First-principles data

Compound  System  Theory  Mean bond length from Ti to the ligand's alcohol O [Å]  Mean bond length from Ti to the ligand's carboxyl O [Å]  Mean bond length from Ti to hydroxide [Å]  Mean bond length from Ti to water [Å]  Number of hydrogen bonds donated to the outer waters  Number of hydrogen bonds accepted from the outer waters
aqueous [Ti(C3H4O3)(OH)2(H2O)2]  octahedral, singlet, ligand bound by 1 alcohol O and 1 carboxyl O; ligand, in any protonation state: L-lactate  B3LYP-D4/C-PCM with 12 explicit outer waters  1.844  2.086  1.856  2.135  5  5